| compound | space group | functional | remark | Rb3Na2I5–Rb3Cu2I5 mixing energy (Immm endmembers as reference) [meV/atom] |
|---|---|---|---|---|
| Rb3NaCuI5 (rubidium sodium copper iodide) | Imm2 | LDA+U | doubtful: it includes the strain energy of another functional's geometry | 21.36 |